DFT results

formula & symmetry & case & theory & N(E) within ~0.2 eV of EF [states/eV per atom] \\
\hline
ruthenium diboride (RuB₂) & Pmmn, No. 59 & ε_biax = +0.5% in the (010) plane & LDA & 0.223 \\